Simulation summary

* Sc4Au2AgGa(11-20) slab (space group R-3m), d_slab = 9.5 Å: r2SCAN mean nearest-neighbour (NN) spacing 2.810 Å, z_max − z_min of the slab's atomic positions 7.366 Å, smallest interatomic separation 2.727 Å
* Mn2Pd6Ag(001) slab (space group C2/m), d_slab = 7.8 Å: r2SCAN (remark: not the ground state) mean nearest-neighbour (NN) spacing 2.673 Å, z_max − z_min of the slab's atomic positions 6.778 Å, smallest interatomic separation 2.657 Å
* Fe8Sn(100) slab (space group I4/mmm), d_slab = 11.3 Å: PBEsol (remark: doubtful) mean nearest-neighbour (NN) spacing 2.328 Å, z_max − z_min of the slab's atomic positions 10.60 Å, smallest interatomic separation 2.220 Å
* Mg2ZnTe3(010) slab (space group Cc), d_slab = 6.7 Å: HSE06 mean nearest-neighbour (NN) spacing 2.655 Å, z_max − z_min of the slab's atomic positions 4.860 Å, smallest interatomic separation 2.588 Å
* CrN2(11-20) slab (space group P-6m2), d_slab = 8.0 Å: r2SCAN (remark: doubtful) mean nearest-neighbour (NN) spacing 1.517 Å, z_max − z_min of the slab's atomic positions 6.832 Å, smallest interatomic separation 1.235 Å
* VZrCN(11-20) slab (space group R-3m), d_slab = 4.6 Å: r2SCAN mean nearest-neighbour (NN) spacing 2.046 Å, z_max − z_min of the slab's atomic positions 3.123 Å, smallest interatomic separation 1.930 Å
* Pd2Al(100) slab (space group I4/mmm), d_slab = 13.2 Å: r2SCAN mean nearest-neighbour (NN) spacing 2.517 Å, z_max − z_min of the slab's atomic positions 11.59 Å, smallest interatomic separation 2.470 Å
* MoNi2Al(110) slab (space group P4/mmm), d_slab = 3.8 Å: r2SCAN mean nearest-neighbour (NN) spacing 2.410 Å, z_max − z_min of the slab's atomic positions 2.448 Å, smallest interatomic separation 2.401 Å
* Sc3PdGa2, thin (101)-oriented layer, around 9 Å thick, {310} surface in the parent cubic setting, substitutional In on the outermost Ga sites: PBEsol mean nearest-neighbour (NN) spacing 2.796 Å, out-of-plane distance between the outermost atoms 8.847 Å, dNN between a substituted site and the rest of the film 3.011 Å
* PtNi8 (space group I4/mmm), (100) surface, 11.2 Å film: r2SCAN mean nearest-neighbour (NN) spacing 2.417 Å, z_max − z_min of the slab's atomic positions 9.809 Å, smallest interatomic separation 2.328 Å
* Ca2Mg6Y(11-20) slab (space group P6/mmm), d_slab = 13.6 Å: r2SCAN mean nearest-neighbour (NN) spacing 3.165 Å, z_max − z_min of the slab's atomic positions 12.15 Å, smallest interatomic separation 2.994 Å
* monoclinic Cu2SiS3(010) slab, d_slab = 11.0 Å: PBEsol mean nearest-neighbour (NN) spacing 2.159 Å, z_max − z_min of the slab's atomic positions 9.739 Å, smallest interatomic separation 2.091 Å
* TaRuAu(110) slab (space group I4mm), d_slab = 11.7 Å: r2SCAN mean nearest-neighbour (NN) spacing 2.600 Å, z_max − z_min of the slab's atomic positions 9.680 Å, smallest interatomic separation 2.461 Å
* MgAg2Cu(110) slab (space group Fm-3m), d_slab = 8.9 Å: r2SCAN mean nearest-neighbour (NN) spacing 2.683 Å, z_max − z_min of the slab's atomic positions 7.162 Å, smallest interatomic separation 2.624 Å
* RaWF6(11-20) slab (space group R-3m), d_slab = 7.6 Å: r2SCAN mean nearest-neighbour (NN) spacing 2.060 Å, z_max − z_min of the slab's atomic positions 6.822 Å, smallest interatomic separation 1.917 Å
* Y2Ag2Sn(100) slab (space group P4/mbm), d_slab = 7.6 Å: r2SCAN mean nearest-neighbour (NN) spacing 2.918 Å, z_max − z_min of the slab's atomic positions 6.215 Å, smallest interatomic separation 2.810 Å
* Ag2Nb3Se6Te(010) slab (space group Amm2), d_slab = 10.2 Å: r2SCAN mean nearest-neighbour (NN) spacing 2.598 Å, z_max − z_min of the slab's atomic positions 8.696 Å, smallest interatomic separation 2.453 Å
* BaScAuSe3(010) slab (space group P2_1/m), d_slab = 10.2 Å: HSE06 mean nearest-neighbour (NN) spacing 2.649 Å, z_max − z_min of the slab's atomic positions 10.62 Å, smallest interatomic separation 2.457 Å
* PtPdCu2(110) slab (space group Fm-3m), d_slab = 8.4 Å: r2SCAN mean nearest-neighbour (NN) spacing 2.558 Å, z_max − z_min of the slab's atomic positions 6.379 Å, smallest interatomic separation 2.541 Å
* Pd2Zn5, thin (100)-oriented layer, thickness ≈ 13 Å, Hg substituted for the outermost Zn: PBEsol mean nearest-neighbour (NN) spacing 2.579 Å, out-of-plane distance between the outermost atoms 13.13 Å, dNN between a substituted site and the rest of the film 2.653 Å
* Ca3Cu2O5(010) slab (space group Immm), d_slab = 3.8 Å: r2SCAN mean nearest-neighbour (NN) spacing 2.009 Å, z_max − z_min of the slab's atomic positions 2.488 Å, smallest interatomic separation 1.879 Å
* CaZnO2(10-10) slab (space group P3_121), d_slab = 15.7 Å: HSE06 mean nearest-neighbour (NN) spacing 1.989 Å, z_max − z_min of the slab's atomic positions 14.40 Å, smallest interatomic separation 1.818 Å
* InGeO3(10-10) slab (space group P-31m), d_slab = 13.9 Å: HSE06 mean nearest-neighbour (NN) spacing 1.849 Å, z_max − z_min of the slab's atomic positions 12.19 Å, smallest interatomic separation 1.775 Å
* YbPdZn, thin (001)-oriented layer, thickness ≈ 8 Å, Ce substituted for the outermost Yb: PBEsol mean nearest-neighbour (NN) spacing 2.676 Å, out-of-plane distance between the outermost atoms 6.706 Å, dNN between a substituted site and the rest of the film 2.789 Å
* Co4Pt2Cu(11-20) slab (space group R-3m), d_slab = 6.5 Å: PBEsol mean nearest-neighbour (NN) spacing 2.402 Å, z_max − z_min of the slab's atomic positions 5.330 Å, smallest interatomic separation 2.293 Å
* HfTiGe(10-10) slab (space group P-62m), d_slab = 6.1 Å: r2SCAN mean nearest-neighbour (NN) spacing 2.662 Å, z_max − z_min of the slab's atomic positions 4.583 Å, smallest interatomic separation 2.583 Å
* PdAu2 (space group R-3m), (11-20) surface, 4.3 Å film: r2SCAN mean nearest-neighbour (NN) spacing 2.715 Å, z_max − z_min of the slab's atomic positions 2.821 Å, smallest interatomic separation 2.590 Å
* ScFe4As2 (space group P42/mnm), (100) surface, 6.9 Å film: PBEsol mean nearest-neighbour (NN) spacing 2.360 Å, z_max − z_min of the slab's atomic positions 6.574 Å, smallest interatomic separation 2.277 Å
* PdCo3SiGe3(010) slab (space group Cm), d_slab = 7.1 Å: r2SCAN mean nearest-neighbour (NN) spacing 2.287 Å, z_max − z_min of the slab's atomic positions 6.140 Å, smallest interatomic separation 2.198 Å
* Mg2Y3Sc (space group P4/mmm), (101) surface, 10.4 Å film: r2SCAN mean nearest-neighbour (NN) spacing 3.273 Å, z_max − z_min of the slab's atomic positions 9.339 Å, smallest interatomic separation 3.200 Å
* VW3N4(100) slab (space group Imm2), d_slab = 5.7 Å: r2SCAN mean nearest-neighbour (NN) spacing 2.046 Å, z_max − z_min of the slab's atomic positions 4.102 Å, smallest interatomic separation 2.007 Å
* Rb2MgClBr3 (space group Immm), (100) surface, 12.5 Å film: HSE06 mean nearest-neighbour (NN) spacing 2.841 Å, z_max − z_min of the slab's atomic positions 10.67 Å, smallest interatomic separation 2.416 Å